r2SCAN+rVV10 gives diamond(100)-(2×1), with one H on each dimer atom, after replacing 15.8 H per nm² by F (surface area of 1.01 nm² per cell) (remark: from a provisional projection) an average ICOHP of the F-C bonds for added F coordinated to 1 C of -13.04 eV and an average covalent bond order ICOBI between F and C for newly added F bonded to 1 C of 0.92.